Calculated properties

Within optB86b-vdW on r2SCAN geometries, Sc-site Co in scandium trialuminide (space group Pm-3m) (remark: not checked against measurements) is found to have an E_sol(Co), μ_Co = E_bulk(Co), μ_Sc = E_bulk(Sc) of 2.18 eV.

Within DFT (r2SCAN), an extra Mg atom in organosilicate glass (SiCOH) with two methyl groups to three Si (charge +1, Fermi level at mid-gap, mean over cells' lowest sites) (remark: not checked against measurements; the glass is a bond-switching model) is found to have an E_sol (ref. bulk Mg) of 0.97 eV and a solution energy relative to a free magnesium atom of -0.74 eV.

W on Ta's site in TaSi2 (space group P6222) (rich limits set by the pure elements or spontaneous vacancies, ignoring other compounds) was studied in RPBE on r2SCAN geometries (remark: not checked against measurements), where its heat of solution of bulk tungsten at the Ta-rich limit equals 0.67 eV and its heat of solution of bulk tungsten at the Si-rich limit equals -0.66 eV.

Within PBEsol on rescaled r2SCAN geometries, H at a vacancy trap on the Al sublattice of Ni2Al3 intermetallic (space group P-3m1) (lowest-energy V_Al site, H neighbors: 1 Ni, incl. E_f(V_Al), μ_H from H2(g), μ_Al from pure Al) (remark: not checked against measurements) is found to have an energy of solution ΔE_sol (ZPE not included) of 2.57 eV and a ZPE-corrected solution energy (ZPE from r2SCAN) of 2.59 eV.